DFT results

Calculations on F on O's site in MgAl2O4 spinel (Fd-3m) with HSE06 (remark: this charge state isn't settled) yield a distance from the F atom to its nearest neighbour, Mg (charge -1) of 1.88 Å and a displacement of the F atom from the lattice site (charge -1) of 1.26 Å.